DFT results

We ran PBEsol on r2SCAN+rVV10 geometries on a free-standing (001) film of 6 cation layers cut from monoclinic (P21/c) ZrO2 (with 3 H2O taken up on each face per 27 Å² cell) (remark: not checked against measurements) and found that its energy relative to the bulk monoclinic (P21/c) phase and free H2O at 0 K is -152.2 meV per cation.
We ran PBEsol on HSE06 geometries on the Zn(Si)-In(Si) complex in diamond cubic elemental silicon [Fd-3m] (charge 0, spin 1/2, about Cs symmetry, nucleus: Si with 3 Si at 2.32 to 2.36 Å and 1 In at 2.54 Å, 4.56 Å from the atom with the most spin, mean of 2 alike) (remark: the cell is far too small for this state) and found that its net spin on the atom (in its Voronoi cell) is 0.036 electrons.
When TMA on the clean GaSb(110) surface (associative (non-dissociative) adsorption at 0.63 nm⁻²) is calculated with HSE06-D3//r2SCAN+rVV10 (remark: the same calculation in r2SCAN+rVV10 missed its lab check), the adsorption energy (against half a free Al2Me6 molecule) is -0.73 eV.
When the reaction Si2H6* → 2 SiH3* on Mo(110) precovered with 2.9 (CH3)3CN per nm² (1.75 nm² cell) is calculated with harmonic transition-state theory on optB88-vdW//rev-vdW-DF2 (remark: the same calculation in rev-vdW-DF2 missed its lab check on clean surfaces' barriers; it may split as it lands; the path may rise further; only an estimate, as no saddle converged), the log10 of the forward rate constant in s⁻¹ (200 °C) is 8.2, the log10 of the forward rate constant in s⁻¹ (300 °C) is 8.7 and the log10 of the forward rate constant in s⁻¹ (400 °C) is 9.0.
We ran r2SCAN+rVV10 on polar orthorhombic (Pca21) Hf0.5Zr0.5O2 with Nb on 12.5% of the cation sites and compensating vacancies on 3.12% of the cation sites (stress-free, one quasi-random Zr14Hf13Nb4O64 cell, uniform polarization reversal with the polar and spacer layers swapping roles) (remark: the band's highest image may be no saddle) and found that its volume per cation site (at the transition state) is 33.76 Å³ and its calculated band gap (at the transition state) is 3.46 eV.
We ran r2SCAN+rVV10 on Y,Ce-codoped polar orthorhombic (Pca2_1) ZrO2 with Y on 12.5% and Ce on 6.25% of the cation sites and compensating vacancies on 3.12% of the O sites (stress-free, single Zr26Y4Ce2O62 special quasirandom structure, collective polarization reversal through the nonpolar tetragonal intermediate) (remark: not checked against measurements; the polar phase is strongly distorted; includes an atom's hop to another site; the path passes a structure below both polar states) and found that its switching barrier is 7.8 meV per formula unit.
When the reaction O-[C5H13O2Si]* + MoOCl4 → O-MoCl4(O[C5H13O2Si])* at a full inhibitor layer of trimethoxy(propyl)silane (bound by Si(nPr)(OMe)3 + H* → SiC5H13O2* + CH4O; 2.8 per nm²), less one molecule per cell, on a-SiO2 (4.1 OH/nm²) (1.45 nm² periodic slab, gas held at 10 Pa) is calculated with transition-state theory on optB88-vdW//r2SCAN+rVV10 (remark: not checked against measurements; an unconfirmed saddle; one patch of a glass that a learned potential made; the slab has a lower form; with estimated vibrations), the log10 of the rate constant of the reaction from the adsorbed state in s⁻¹ (400 °C) is -6.7.
We ran PBE0-D3(BJ)//ωB97X-D3(BJ) on the gas-phase ion-pair formation e⁻ + SnCl3(OMe) → SnCl2(OMe)⁺ + Cl⁻ + e⁻ (remark: not checked against measurements) and found that its thermochemical threshold energy at 0 K is 8.33 eV.
When Ce-doped m-ZrO2 (P21/c), 6.25 cat% Ce (-1% biaxial strain relative to the polar phase's (001) plane, lowest-energy orientation for this phase, one Zr30Ce2O64 SQS cell) is calculated with PBEsol (remark: not checked against measurements), the shortest edge of the pseudocubic cell is 5.026 Å, the middle edge of the pseudocubic cell is 5.221 Å and the longest edge of the pseudocubic cell is 5.353 Å.
When an O atom (bonded to 1 Ga and 2 Zn; 2.83 Å from the defect) at an O vacancy holding one H (charge +1; as H on metal; the missing O was bonded to 2 In, 1 Ga and 1 Zn; nearest metals In at 2.0 Å, Zn at 2.1 Å, Ga at 2.2 Å, In at 2.8 Å and Zn at 3.2 Å) in InGaZnO4 (amorphous) is calculated with r²SCAN (remark: not checked against measurements; a learned potential made the glass; without the cell's charged background, about 0.2 eV higher per unit of positive charge; with the core hole its sign may differ), the initial-state O 1s binding-energy shift (relative to its element's mean in the defect-free film) is -0.08 eV and the initial-state O 1s binding-energy shift (relative to the same atom without the defect) is 0.20 eV.
We ran scalar-relativistic MP2 on a two-atom system of uncharged Ca and Tc in free space (collision: head-on, energy: CM frame, electronic state: lowest found) (remark: not checked against measurements; less sure, as one determinant describes the pair poorly) and found that its distance of closest approach (at 1 eV) is 1.938 Å.
When fluorine interstitial (F_i) in amorphous In-Zn oxide with In:Zn = 1:2 (site occupied as fluoride at defect charge -1, F lying 2.21 and 2.26 Å from two In cations and 2.28 Å from one Zn, electron chemical potential at the CBM, ½F2 reference state) is calculated with r²SCAN (remark: a learned potential made the glass; not checked against measurements; one site in one model), the formation energy (charge -1) is -2.81 eV.
When the initial uptake of dicarbonyl(cyclopentadienyl)(ethyl)ruthenium after the inhibitor aniline (100 Pa; a full layer wherever it stays) on bare Ru(0001) against SiOCH (modelled by methylated amorphous SiO2 with 2.8 Si-CH3 and 1.4 OH per nm²) (at 10 Pa precursor) is calculated with transition-state theory on optB88-vdW//r2SCAN+rVV10 (no better than guessing on published processes) (remark: r2SCAN+rVV10 missed its lab check on sticking probabilities; first steps on ideal surfaces, not a film's selectivity; one patch of a glass that a learned potential made; the slab may have a lower form; this approach missed its lab check on selectivity; uptake on Ru(0001) may be too high; uptake on SiOCH is rough), the log10 of the uptake rate on Ru(0001) over that on SiOCH (150 °C) is 11.5, the log10 of the uptake rate on Ru(0001) over that on SiOCH (250 °C) is 9.4 and the log10 of the uptake rate on Ru(0001) over that on SiOCH (350 °C) is 8.1.
We ran r2SCAN ΔSCF on r2SCAN+rVV10 geometries on a surface Ru atom (bonded to 9 Ru, and to O of the adsorbate; 1.2 Å below the adsorbate-free surface's top heavy atom) beside intact adsorbed acetone on Ru(0001) surface with a 1/4 ML p(2×2) oxygen adlayer in hcp hollow sites (coverage 0.99 × 10¹⁴ cm⁻²) and found that its core-level Ru 3d5/2 binding energy (from the Fermi level, calibrated to one measured line) is 279.75 eV, its core-level Ru 3d5/2 binding-energy shift (relative to the substrate's own line) is -0.25 eV, its initial-state part of the Ru 3d5/2 shift (relative to the substrate's own line) is -0.21 eV and its final-state (screening) part of the Ru 3d5/2 shift (relative to the substrate's own line) is -0.04 eV.
We ran B2GP-PLYP-D3(BJ)//ωB97X-D3(BJ) on gas-phase negative ion formation via e⁻ + CrH2 → CrH + H⁻ (remark: not checked against measurements) and found that its thermochemical threshold energy at 0 K is 1.43 eV.
When the reaction HfI4 → HfI3* + I* at a full inhibitor layer of acetic acid (bound by AcOH → C2H3O2* + ½ H2; 6.7 per nm²) on bare Cu(111) surface (1.48 nm² periodic slab, gas held at 10 Pa) is calculated with transition-state theory on optB88-vdW//r2SCAN+rVV10 (remark: not checked against measurements; a higher saddle may lie on the way; from a constrained structure, not a true saddle; the inhibitors move aside, over an unknown barrier; the top may be a constrained point on the way into the layer; with estimated vibrations), the log10 of the rate constant of the reaction from the adsorbed state in s⁻¹ (250 °C) is 4.6.